| Crystal | System | Functional | Remark | Result |
|---|---|---|---|---|
| an extra La atom in porous organosilicate glass (SiCOH) with two methyl groups to three Si | charge 0, mean over cells' lowest sites | r²SCAN | not checked against measurements; the glass is a bond-switching model | solution energy with bulk lanthanum as the reference state 0.88 eV; E_sol (ref. free La atom) -3.05 eV |
| Mg-doped m-HfO₂ (space group P21/c), 3.12 cat.% Mg, with 1.56% compensating and 1.56% uncompensated vacancies on the O sites | stress-free, one quasi-random Hf31MgO62 cell | r2SCAN+rVV10 | - | lattice angle β 99.3 degrees; cell volume per cation 34.14 Å3 |
| adsorbed cyclo-CCCH₂CH₂CHCHCH₂CH₂ on the (100) surface of iridium | - | rev-vdW-DF2 | - | Bader charge on the adsorbate (net) -0.45 e; ΔΦ_ads at an area of 1.19 nm² per adsorbate -1.10 eV; highest harmonic vibrational frequency of the adsorbate 3002 1/cm |
| SiH4 adsorbed on Co/Si-terminated CoSi(100) precovered with 13.7 Si per nm² | 1.17 nm² cell | rev-vdW-DF2 | this method missed its lab check on clean surfaces; it may split as it lands; it binds differently on the clean surface | adsorption energy relative to that on the clean surface (positive = destabilized) 0.80 eV |
| amorphous SiO2 with 4.1 OH per nm² | band of the Si-O stretch of OH bonded to Si (mixed with the motion of the slab's own bonds; the 3rd highest in wavenumber of 3 such; one mode per cell) at the reacting site after the step O-H* + HfCl4 → O-HfCl3* + HCl, 1.5 nm² cell | r2SCAN+rVV10 | one small patch, and a learned potential made the glass; the product may have lower forms | mean bond length ⟨r⟩ of the stretching bonds 1.623 angstrom; Cartesian IFC between the bonded atoms in the bond direction 27.2 eV/Å²; weight of the assigned motion in the band 63 % |
| hydroxylated monoclinic HfO2(001), with 7.6 bridging OH per nm² | Hf atom (in C11H24HfN3; bonded to 3 N and 5 C, and to O of the surface) of reacted HfCp(NMe2)3 (turned into C11H24HfN3 (with H from the slab, on Hf and O)), coverage 0.95 per nm² | PBEsol ΔSCF on r2SCAN+rVV10 geometries | its lab check passed, but had no case like this; other products may be lower; less sure for a transition metal in a compound | Hf 4f7/2 binding energy shift relative to the substrate peak 0.42 eV |
| vitreous As₂Se₃ | one CO molecule, at one cell's lowest site, centred 2.88 Å from the nearest atom of the undisturbed glass, closest contact O to Se 3.19 Å | rev-vdW-DF2 on r2SCAN+rVV10 geometries | not checked against measurements; a learned potential made the glass | solution energy (relative to the free gas, negative if bound) -0.13 eV |
| HfO₂/Si(001) | O atom (bonded to 1 H at 0.97 Å, 1 Si at 1.76 Å and 1 Hf at 2.22 Å; bonded to the added H; 0.8 Å into the amorphous HfO2 from the interface) at an O vacancy with added H (charge +3; 0.5 Å into the amorphous HfO2 from the interface) in a stack | HSE06 ΔSCF | atoms' shifts narrowly missed their lab check; one small model of the interface; includes a wider rearrangement of the stack; atoms move off their sites; the passivant doesn't stay bonded at the defect | XPS binding-energy shift of O 1s from the same atom's defect-free value 4.02 eV |
| sublimation of solid MoSF₄ to gaseous MoSF₄ | chain structure, space group Pca21, 24 formula units per primitive cell | r2SCAN-D4//rev-vdW-DF2 | the same calculation in rev-vdW-DF2 missed its lab check on differences between like compounds; the volume may be wrong, to judge by measurements | ΔE_sub (static, no vibrations) 71.8 kJ/mol; heat of sublimation at 298 K (approximated as static energy − 2RT) 66.8 kJ/mol; D4 term of the sublimation energy excluding zero-point and thermal effects 24.2 kJ/mol |
| a-In-Zn-O (cation ratio In:Zn = 1:1) | O atom (bonded to 2 In and 2 Zn; 2.91 Å from the defect) at an O vacancy (charge +2; the missing O was bonded to 1 In and 2 Zn; nearest metals Zn at 2.1 Å, Zn at 2.1 Å, In at 2.5 Å, In at 3.4 Å and Zn at 3.5 Å) | r²SCAN | not checked against measurements; a learned potential made the glass; without the cell's charged background, about 0.2 eV higher per unit of positive charge; with the core hole its sign may differ | initial-state O 1s core-level shift (CLS) from the mean O binding energy in the defect-free film 0.27 eV; initial-state O 1s core-level binding energy shift relative to the same atom in the defect-free structure 0.20 eV |
| aluminum-doped cubic ZnS (space group F-43m), 3.12% Zn-site substitution, 8.0×10²⁰ cm⁻³ | periodic array of neutral dopants, at the undoped r2SCAN lattice, no spin-orbit coupling | HSE06 on r2SCAN geometries | this method missed its lab check; the Fermi level is uncertain; the sampled k-points may miss some valleys | height of the Fermi level above the valence band top 4.331 eV; absorption-edge blueshift 1.075 eV |
| WS2 | recoiling W atom, 2H polytype, bonded to 6 S, 150-atom cell at 0 K, at r2SCAN+rVV10's lattice, kicked along [-1 0.5 0.5 0.29], 24° from pointing at a bonded neighbour, on a line that passes 1.0 Å from the S atom 2.2 Å ahead, one trajectory after a recoil of 20.6 eV | r²SCAN | not checked against measurements | stored defect energy after relaxation 9.57 eV |